## InAl6Sb3As4 in C2/m, at 2 GPa
PBEsol results
lowest optical phonon at the zone centre (negative if imaginary): 45.74 cm⁻¹